DFT results

Calculations on Ga3GdO6 (R3) ([0001] axis strained uniaxially by +2.4%) with HSE06 hybrid DFT yield a lowest zone-center optical phonon frequency (negative if imaginary) of 127.7 cm⁻¹.

Calculations on In2Al5As4P3 (R3m) (+1% biaxial strain in the (0001) plane, other dimensions held) with vdW-DF-cx yield a calculated energy gap of 1.02 eV.

Calculations on Al2As3Ga (Cmc21) (same cell size and shape as GaAl2P3) with B3LYP yield a calculated minimum vertical band gap of 2.750 eV.

With DFT-LDA, we obtain for CdI2-type I2V ([1-100] axis strained uniaxially by -1.5%) a largest single-site spin moment (m_max) of 2.666 μB, an energy relative to the unstrained structure of 1.259 meV per atom and a stress along the uniaxial loading direction (positive for tension) of -0.894 GPa.

With HSE06+D3(BJ), we obtain for Hf2TiSe3Te3 (P3m1) an E_form of -1.20 eV/atom.

Calculations on CaGeHfO5 (C2/c) (+3% biaxial strain in (001), no Poisson relaxation) with HSE06 hybrid DFT yield a calculated energy gap of 5.35 eV.

With DFT (PBEsol), we obtain for BBrCd2ClO3Tl (R3) a lowest zone-center optical phonon frequency (negative if imaginary) of 18.62 cm⁻¹, an orientationally averaged electronic relative permittivity ε_r,∞ of 3.190, a mean long-wavelength refractive index of 1.786 and a Δn (n_e − n_o) of -0.057.

Calculations on Mg5PdIn (P4/mmm) with rev-vdW-DF2 yield a near-Fermi-level density of states (DOS, window half-width ≈ 0.2 eV) of 0.330 states/eV per atom.